Computed values

Formula  System  Functional  Remark  Result
solid Ru(C14H20Si2) (C14H20Si2 has SMILES C[Si](C)(c1ccc[cH-]1)[Si](C)(C)[c-]1cccc1)  molecular crystal, space group P21/c, 4 formula units per primitive cell, hypothetical packing copied from the Os analogue  rev-vdW-DF2  this method missed its lab check on differences between like compounds; this functional's sublimation energies depend on the pseudopotentials  electronic sublimation energy (no vibrational corrections) 115.5 kJ/mol; estimated sublimation enthalpy ΔH_sub at 298 K (static ΔE_sub − 2RT) 110.5 kJ/mol; cohesive energy of the crystal relative to unrelaxed molecules 118.9 kJ/mol; negative of the intramolecular strain energy in the crystal -3.4 kJ/mol
solid Ti(C13H14Si)(NMe2)2 (C13H14Si has SMILES c1c[cH-]c([Si]2(c3cc[cH-]c3)CCC2)c1)  molecular crystal, space group P-1, 2 formula units per primitive cell, hypothetical packing copied from the Zr analogue  r2SCAN+rVV10//rev-vdW-DF2  the same calculation in rev-vdW-DF2 missed its lab check on differences between like compounds  electronic sublimation energy (no vibrational corrections) 131.7 kJ/mol; estimated sublimation enthalpy ΔH_sub at 298 K (static ΔE_sub − 2RT) 126.7 kJ/mol
the sublimation Ga2(C7H10NO)2(Me)4(s) → Ga2(C7H10NO)2(Me)4(g) (C7H10NO has SMILES [O-]N=C1CC2CCC1C2)  molecular crystal, space group C2/c, 2 formula units per primitive cell  rev-vdW-DF2  this method missed its lab check on differences between like compounds; this functional's sublimation energies depend on the pseudopotentials  electronic sublimation energy (no vibrational corrections) 149.5 kJ/mol; estimated sublimation enthalpy ΔH_sub at 298 K (static ΔE_sub − 2RT) 144.6 kJ/mol; cohesive energy of the crystal relative to unrelaxed molecules 155.8 kJ/mol; negative of the intramolecular strain energy in the crystal -6.2 kJ/mol
sublimation Ti2(C10H15N)2(NMe2)4(s) → Ti2(C10H15N)2(NMe2)4(g) (C10H15N has SMILES [N-2]C12CC3CC(CC(C3)C1)C2)  molecular crystal, space group P21/c, 2 formula units per primitive cell  r2SCAN+rVV10//rev-vdW-DF2  the same calculation in rev-vdW-DF2 missed its lab check on differences between like compounds  electronic sublimation energy (no vibrational corrections) 182.4 kJ/mol; estimated sublimation enthalpy ΔH_sub at 298 K (static ΔE_sub − 2RT) 177.4 kJ/mol
solid Pd(C8H8F6NO2)2 (C8H8F6NO2 has SMILES COCCN=C(C=C([O-])C(F)(F)F)C(F)(F)F)  molecular crystal, space group P-1, 2 formula units per primitive cell, an ordered model of a disordered crystal  r2SCAN+rVV10//rev-vdW-DF2  the same calculation in rev-vdW-DF2 missed its lab check on differences between like compounds  electronic sublimation energy (no vibrational corrections) 165.2 kJ/mol; estimated sublimation enthalpy ΔH_sub at 298 K (static ΔE_sub − 2RT) 160.3 kJ/mol
solid Li2(diglyme)(hfac)2(H2O)  molecular crystal, space group P-1, 2 formula units per primitive cell, an ordered model of a disordered crystal  rev-vdW-DF2  this method missed its lab check on differences between like compounds; this functional's sublimation energies depend on the pseudopotentials  electronic sublimation energy (no vibrational corrections) 175.8 kJ/mol; estimated sublimation enthalpy ΔH_sub at 298 K (static ΔE_sub − 2RT) 170.8 kJ/mol; cohesive energy of the crystal relative to unrelaxed molecules 196.5 kJ/mol; negative of the intramolecular strain energy in the crystal -20.7 kJ/mol
solid Ru(C12H13)(C5Me5) (C12H13 has SMILES CC1(C)C=CC=C2C=CC=C[C-]21)  molecular crystal, space group P21/c, 4 formula units per primitive cell  PBE0-D4//rev-vdW-DF2  the same calculation in rev-vdW-DF2 missed its lab check on differences between like compounds  electronic sublimation energy (no vibrational corrections) 97.8 kJ/mol; estimated sublimation enthalpy ΔH_sub at 298 K (static ΔE_sub − 2RT) 92.8 kJ/mol; D4 London dispersion contribution to the sublimation energy (no vibrations) 118.8 kJ/mol
solid Sn(C5H11)2Cl2 (C5H11 has SMILES [CH2-]CCCC)  molecular crystal, space group P212121, 4 formula units per primitive cell, an ordered model of a disordered crystal  PBE0-D4//rev-vdW-DF2  the same calculation in rev-vdW-DF2 missed its lab check on differences between like compounds  electronic sublimation energy (no vibrational corrections) 110.3 kJ/mol; estimated sublimation enthalpy ΔH_sub at 298 K (static ΔE_sub − 2RT) 105.3 kJ/mol; D4 London dispersion contribution to the sublimation energy (no vibrations) 104.6 kJ/mol
solid Zr(C8H11)2Cl2 (C8H11 has SMILES Cc1c[c-](C)cc1C)  molecular crystal, space group C2/c, 2 formula units per primitive cell  PBE0-D4//rev-vdW-DF2  the same calculation in rev-vdW-DF2 missed its lab check on differences between like compounds  electronic sublimation energy (no vibrational corrections) 115.9 kJ/mol; estimated sublimation enthalpy ΔH_sub at 298 K (static ΔE_sub − 2RT) 111.0 kJ/mol; D4 London dispersion contribution to the sublimation energy (no vibrations) 118.2 kJ/mol
solid Ti(C12H23P)2Cl4 (C12H23P has SMILES C1CCC(PC2CCCCC2)CC1)  molecular crystal, space group P21/c, 2 formula units per primitive cell  r2SCAN-D4//rev-vdW-DF2  the same calculation in rev-vdW-DF2 missed its lab check on differences between like compounds  electronic sublimation energy (no vibrational corrections) 178.6 kJ/mol; estimated sublimation enthalpy ΔH_sub at 298 K (static ΔE_sub − 2RT) 173.7 kJ/mol; D4 London dispersion contribution to the sublimation energy (no vibrations) 120.7 kJ/mol
sublimation Al2(NMe2)4(Me)2(s) → Al2(NMe2)4(Me)2(g)  molecular crystal, space group P21/c, 4 formula units per primitive cell, hypothetical packing copied from the Ga analogue, an ordered model of a disordered crystal  r2SCAN-D4//rev-vdW-DF2  the same calculation in rev-vdW-DF2 missed its lab check on differences between like compounds  electronic sublimation energy (no vibrational corrections) 96.8 kJ/mol; estimated sublimation enthalpy ΔH_sub at 298 K (static ΔE_sub − 2RT) 91.8 kJ/mol; D4 London dispersion contribution to the sublimation energy (no vibrations) 63.5 kJ/mol
sublimation Au2(C10H17N2)2(s) → Au2(C10H17N2)2(g) (C10H17N2 has SMILES CC1(C)CC2CC(C)(C)[N-]C2=N1)  molecular crystal, space group Pbca, 4 formula units per primitive cell  r2SCAN+rVV10//rev-vdW-DF2  the same calculation in rev-vdW-DF2 missed its lab check on differences between like compounds  electronic sublimation energy (no vibrational corrections) 169.2 kJ/mol; estimated sublimation enthalpy ΔH_sub at 298 K (static ΔE_sub − 2RT) 164.2 kJ/mol
solid W(C9H12)(CO)3 (C9H12 has SMILES [CH2-]CCC[c-]1cccc1)  molecular crystal, space group P21/c, 4 formula units per primitive cell  r2SCAN+rVV10//rev-vdW-DF2  the same calculation in rev-vdW-DF2 missed its lab check on differences between like compounds  electronic sublimation energy (no vibrational corrections) 115.3 kJ/mol; estimated sublimation enthalpy ΔH_sub at 298 K (static ΔE_sub − 2RT) 110.3 kJ/mol
sublimation Sn3(Me)6S3(s) → Sn3(Me)6S3(g)  molecular crystal, space group P21/c, 8 formula units per primitive cell  PBE0-D4//rev-vdW-DF2  the same calculation in rev-vdW-DF2 missed its lab check on differences between like compounds  electronic sublimation energy (no vibrational corrections) 120.0 kJ/mol; estimated sublimation enthalpy ΔH_sub at 298 K (static ΔE_sub − 2RT) 115.1 kJ/mol; D4 London dispersion contribution to the sublimation energy (no vibrations) 123.6 kJ/mol
solid B3N3H12 (SMILES [BH2-]1[NH2+][BH2-][NH2+][BH2-][NH2+]1)  molecular crystal, space group Pbcm, 4 formula units per primitive cell  rev-vdW-DF2  this method missed its lab check on differences between like compounds; this functional's sublimation energies depend on the pseudopotentials  electronic sublimation energy (no vibrational corrections) 123.4 kJ/mol; solid-to-gas enthalpy change at 298 K 118.8 kJ/mol; cohesive energy of the crystal relative to unrelaxed molecules 129.4 kJ/mol; negative of the intramolecular strain energy in the crystal -6.0 kJ/mol
solid Sn4(C5H2F6O4)2 (C5H2F6O4 has SMILES [O-]C([O-])(CC([O-])([O-])C(F)(F)F)C(F)(F)F)  molecular crystal, space group I41/a, 2 formula units per primitive cell  r2SCAN-D4//rev-vdW-DF2  the same calculation in rev-vdW-DF2 missed its lab check on differences between like compounds  electronic sublimation energy (no vibrational corrections) 131.0 kJ/mol; estimated sublimation enthalpy ΔH_sub at 298 K (static ΔE_sub − 2RT) 126.0 kJ/mol; D4 London dispersion contribution to the sublimation energy (no vibrations) 83.0 kJ/mol
solid Rh(nbd)(C5H5)  molecular crystal, space group C2/c, 8 formula units per primitive cell, hypothetical packing copied from the Co analogue, an ordered model of a disordered crystal  r2SCAN+rVV10//rev-vdW-DF2  the same calculation in rev-vdW-DF2 missed its lab check on differences between like compounds  electronic sublimation energy (no vibrational corrections) 98.6 kJ/mol; estimated sublimation enthalpy ΔH_sub at 298 K (static ΔE_sub − 2RT) 93.6 kJ/mol
solid Co(C8H12)(C9H7) (C8H12 has SMILES CC1=C(C)C(C)=C1C, C9H7 has SMILES c1cc[c-]2cccc2c1)  molecular crystal, space group P21, 2 formula units per primitive cell  r2SCAN-D4//rev-vdW-DF2  the same calculation in rev-vdW-DF2 missed its lab check on differences between like compounds  electronic sublimation energy (no vibrational corrections) 96.1 kJ/mol; solid-to-gas enthalpy change at 298 K 90.3 kJ/mol; D4 London dispersion contribution to the sublimation energy (no vibrations) 65.0 kJ/mol
sublimation Zn2(C7H14NS2)4(s) → Zn2(C7H14NS2)4(g) (C7H14NS2 has SMILES CCCCCCNC(=S)[S-])  molecular crystal, space group P-1, 1 formula unit per primitive cell  PBE0-D4//rev-vdW-DF2  the same calculation in rev-vdW-DF2 missed its lab check on differences between like compounds  electronic sublimation energy (no vibrational corrections) 322.2 kJ/mol; estimated sublimation enthalpy ΔH_sub at 298 K (static ΔE_sub − 2RT) 317.3 kJ/mol; D4 London dispersion contribution to the sublimation energy (no vibrations) 308.9 kJ/mol
sublimation 1/2 Zn2(S2CNEt2)4(s) → ZnC10H20N2S4(g)  molecular crystal, space group P21/c, 2 formula units per primitive cell  r2SCAN+rVV10//rev-vdW-DF2  the same calculation in rev-vdW-DF2 missed its lab check on differences between like compounds  electronic sublimation energy (no vibrational corrections) 162.9 kJ/mol; solid-to-gas enthalpy change at 298 K 159.2 kJ/mol
W(C₆H₆)₂(cr)  molecular crystal, space group Pa-3, 4 formula units per primitive cell, hypothetical packing copied from the Cr analogue  r2SCAN+rVV10//rev-vdW-DF2  the same calculation in rev-vdW-DF2 missed its lab check on differences between like compounds; the crystal wasn't fully relaxed  electronic sublimation energy (no vibrational corrections) 108.1 kJ/mol; solid-to-gas enthalpy change at 298 K 103.2 kJ/mol
solid C24H54O3Si3 (SMILES CC(C)(C)[Si]1(C(C)(C)C)O[Si](C(C)(C)C)(C(C)(C)C)O[Si](C(C)(C)C)(C(C)(C)C)O1)  molecular crystal, space group R-3c, 2 formula units per primitive cell  r2SCAN-D4//rev-vdW-DF2  the same calculation in rev-vdW-DF2 missed its lab check on differences between like compounds  electronic sublimation energy (no vibrational corrections) 133.8 kJ/mol; estimated sublimation enthalpy ΔH_sub at 298 K (static ΔE_sub − 2RT) 128.9 kJ/mol; D4 London dispersion contribution to the sublimation energy (no vibrations) 97.4 kJ/mol
solid Zn(tmeda)(C3F5O2)(Et) (C3F5O2 has SMILES O=C([O-])C(F)(F)C(F)(F)F)  molecular crystal, space group P21/c, 4 formula units per primitive cell  r2SCAN+rVV10//rev-vdW-DF2  the same calculation in rev-vdW-DF2 missed its lab check on differences between like compounds  electronic sublimation energy (no vibrational corrections) 137.3 kJ/mol; estimated sublimation enthalpy ΔH_sub at 298 K (static ΔE_sub − 2RT) 132.4 kJ/mol
solid Pd(C8H8NO)2 (C8H8NO has SMILES CC([O-])=Cc1ccccn1)  molecular crystal, space group P21/c, 2 formula units per primitive cell  r2SCAN-D4//rev-vdW-DF2  the same calculation in rev-vdW-DF2 missed its lab check on differences between like compounds  electronic sublimation energy (no vibrational corrections) 146.8 kJ/mol; solid-to-gas enthalpy change at 298 K 143.1 kJ/mol; D4 London dispersion contribution to the sublimation energy (no vibrations) 95.0 kJ/mol
solid Sn(tBu)2(S2CNMe2)Cl  molecular crystal, space group P21/c, 4 formula units per primitive cell, an ordered model of a disordered crystal  r2SCAN+rVV10//rev-vdW-DF2  the same calculation in rev-vdW-DF2 missed its lab check on differences between like compounds  electronic sublimation energy (no vibrational corrections) 137.1 kJ/mol; estimated sublimation enthalpy ΔH_sub at 298 K (static ΔE_sub − 2RT) 132.1 kJ/mol
the sublimation Zr2(C8H13O3)2(OiPr)6(s) → Zr2(C8H13O3)2(OiPr)6(g) (C8H13O3 has SMILES CC([O-])=CC(=O)OC(C)(C)C)  molecular crystal, space group P-1, 2 formula units per primitive cell  r2SCAN+rVV10//rev-vdW-DF2  the same calculation in rev-vdW-DF2 missed its lab check on differences between like compounds  electronic sublimation energy (no vibrational corrections) 190.7 kJ/mol; solid-to-gas enthalpy change at 298 K 187.7 kJ/mol
transfer of Mo₄F₂₀ from the crystal to the gas phase  molecular crystal, space group C2/m, 1 formula unit per primitive cell  rev-vdW-DF2  this method missed its lab check on differences between like compounds; this functional's sublimation energies depend on the pseudopotentials  electronic sublimation energy (no vibrational corrections) 89.6 kJ/mol; solid-to-gas enthalpy change at 298 K 84.6 kJ/mol; cohesive energy of the crystal relative to unrelaxed molecules 108.9 kJ/mol; negative of the intramolecular strain energy in the crystal -19.2 kJ/mol
the sublimation 2 CrO2F2(s) → Cr2F4O4(g)  layered structure, space group P21/c, 4 formula units per primitive cell  r2SCAN+rVV10//rev-vdW-DF2  the same calculation in rev-vdW-DF2 missed its lab check on differences between like compounds; the volume may be wrong, to judge by measurements; the crystal's bond lengths may be wrong, to judge by measurements  electronic sublimation energy (no vibrational corrections) 106.3 kJ/mol; solid-to-gas enthalpy change at 298 K 100.3 kJ/mol
solid W(C3H5N)(MeCN)Cl4 (C3H5N has SMILES C=CC[N-2])  molecular crystal, space group P21, 2 formula units per primitive cell, an ordered model of a disordered crystal  r2SCAN+rVV10//rev-vdW-DF2  the same calculation in rev-vdW-DF2 missed its lab check on differences between like compounds; a free molecule has an imaginary mode  electronic sublimation energy (no vibrational corrections) 144.1 kJ/mol; solid-to-gas enthalpy change at 298 K 139.9 kJ/mol
sublimation Mo2(iPr-amd)2(OAc)2(s) → Mo2(iPr-amd)2(OAc)2(g)  molecular crystal, space group P-1, 1 formula unit per primitive cell  r2SCAN-D4//rev-vdW-DF2  the same calculation in rev-vdW-DF2 missed its lab check on differences between like compounds  electronic sublimation energy (no vibrational corrections) 157.3 kJ/mol; estimated sublimation enthalpy ΔH_sub at 298 K (static ΔE_sub − 2RT) 152.4 kJ/mol; D4 London dispersion contribution to the sublimation energy (no vibrations) 108.6 kJ/mol
sublimation In2(C7H8NO)2(Me)4(s) → In2(C7H8NO)2(Me)4(g) (C7H8NO has SMILES CC([O-])c1ccccn1)  molecular crystal, space group P2/c, 2 formula units per primitive cell, hypothetical packing copied from the Ga analogue  PBE0-D4//rev-vdW-DF2  the same calculation in rev-vdW-DF2 missed its lab check on differences between like compounds  electronic sublimation energy (no vibrational corrections) 150.6 kJ/mol; estimated sublimation enthalpy ΔH_sub at 298 K (static ΔE_sub − 2RT) 145.7 kJ/mol; D4 London dispersion contribution to the sublimation energy (no vibrations) 161.3 kJ/mol
sublimation 1/2 Zr2(thd)2(OiPr)6(s) → ZrC20H40O5(g)  molecular crystal, space group P-1, 1 formula unit per primitive cell, an ordered model of a disordered crystal  r2SCAN-D4//rev-vdW-DF2  the same calculation in rev-vdW-DF2 missed its lab check on differences between like compounds  electronic sublimation energy (no vibrational corrections) 180.0 kJ/mol; solid-to-gas enthalpy change at 298 K 175.8 kJ/mol